{"formula": "AlCo2Zr2", "sg": "P4/mbm", "case": "(100) surface plane, 13.7 Å film", "xc": "r2SCAN", "γ_surf [J m-2]": 2.14}
{"formula": "Ag3Sc2", "sg": "I4/mmm", "case": "(110) surface plane, 9.8 Å film", "xc": "PBEsol", "mean density of states in a window of roughly ±0.2 eV centred on E_F [states/eV per atom]": 0.833}